DFT results

## N2H4 on the (110) surface of molybdenum precovered with 5.3 bromine atoms per nm², slab cell with a surface area of 1.12 nm²
optB88-vdW//rev-vdW-DF2 results
remark: the same calculation in rev-vdW-DF2 missed its lab check on clean surfaces; the layer rearranges into a higher form than its reference, and a lower one may exist
binding energy to the surface (negative if bound): -1.40 eV
coverage-induced change in adsorption energy from the clean surface (positive if weaker): 0.32 eV

## SiMe3(OMe) adsorbed on Ru(0001), with a quarter layer of O in hcp hollows (2×2), coverage 0.99 per nm², intact
rev-vdW-DF2 results
remark: not checked against measurements
ΔE_ads (negative means binding): -0.72 eV

## HCHO on the Si(100)-(2×1):H surface, one H on every dimer atom, non-dissociative adsorption, θ = 0.85 nm⁻²
r²SCAN+rVV10 results
remark: not checked against measurements; at best metastable, as a reacted form is lower in r2SCAN+rVV10
ΔE_ads (negative means binding): -0.25 eV

## MeSO3H adsorbed on α-cristobalite SiO2(101) with 2.4 OSiMe3 and 2.4 OH per nm², non-dissociative adsorption, θ = 0.61 nm⁻²
ωB97M-V//r²SCAN+rVV10 results
remark: not checked against measurements; distant slab atoms move, so it may depend on the cell's size; one of several forms of this termination
ΔE_ads (negative means binding): -0.85 eV